## bare W(110), reaction Ta(NtBu)(NMe2)3 → C10H26N4Ta* + H* (by C-H scission; Ta(NtBu)(NMe2)3 = (tert-butylimido)tris(dimethylamido)tantalum) at a full inhibitor layer of (dimethylamino)trimethylsilane (bound by SiMe3(NMe2) → SiC5H14N* + ½ H2; 2.0 per nm²), 1.48 nm² cell, gas at 10 Pa
transition-state theory on rev-vdW-DF2//r2SCAN+rVV10 results
remark: not checked against measurements; the inhibitors move aside, over an unknown barrier; with estimated vibrations
Arrhenius activation energy referenced to the adsorbed state at 250 °C: 1.30 eV
common logarithm of the forward reaction rate coefficient (per second, from the adsorbed state) at 250 °C: -3.4
log10 of the reverse rate constant in s⁻¹ at 250 °C: 2.8
log10 of the reaction probability per surface collision at 250 °C: -18.1

## a-HfO2 slab with 6.7 surface OH per nm², reaction [C6H5S]* + HfCl4 → Cl* + [C6H5S]HfCl3 at a full inhibitor layer of benzenethiol (bound by PhSH + OH* → C6H5S* + H2O; 4.2 per nm²), less one molecule per cell,, 1.19 nm² surface unit cell, gas-phase pressure of 10 Pa
transition-state theory on optB88-vdW//r2SCAN+rVV10 results
remark: not checked against measurements; from a constrained structure, not a true saddle; one patch of a glass that a learned potential made; the products lie above the transition state; with estimated vibrations
Arrhenius activation energy referenced to the adsorbed state at 250 °C: 0.51 eV
common logarithm of the forward reaction rate coefficient (per second, from the adsorbed state) at 250 °C: 8.2
log10 of the reaction probability per surface collision at 250 °C: -0.9

## β-Si3N4(0001) with 6.0 Si-H and 6.0 NH per nm², reaction Si-H* + RuO4 → Si-(RuO4·H)*, 1.50 nm² cell, gas at 10 Pa
transition-state theory on HSE06-D3(BJ)//r2SCAN+rVV10 results
remark: r2SCAN+rVV10 missed its lab check on sticking probabilities; an electron probably moves on adsorption
Arrhenius activation energy referenced to the adsorbed state at 250 °C: 0.22 eV
common logarithm of the forward reaction rate coefficient (per second, from the adsorbed state) at 250 °C: 10.1

## a-SiO2 slab with 4.1 surface OH per nm², reaction O-H* + SiMe2Cl2 → O-SiMe2Cl* + HCl (SiMe2Cl2 = dichlorodimethylsilane), 1.45 nm² surface unit cell, gas-phase pressure of 10 Pa
transition-state theory on r2SCAN+rVV10 results
remark: this method missed its lab check on sticking probabilities; one patch of a glass that a learned potential made; the adsorbed and transition states count from slightly different forms of the surface; the reference surface relaxed to a lower form; the slab has a lower form
Arrhenius activation energy referenced to the adsorbed state at 250 °C: 0.98 eV
log10 A (s⁻¹), reaction from the adsorbed state, 250 °C: 11.2
common logarithm of the forward reaction rate coefficient (per second, from the adsorbed state) at 250 °C: 1.8